formula & symmetry & system & theory & conduction band minimum below the vacuum level [eV] \\
\hline
Ge5S2SeTe2 & Cm & (010) surface, 5.9 Å film & HISS & 4.52 \\